4H-carborundum, Sc_Si–O_i center, 4H polytype, charge -1, Cs symmetry, local vibrational mode: the highest of 3, an asymmetric C-O-Si stretch by HSE06 at r²SCAN's lattice => harmonic wavenumber 1257 cm-1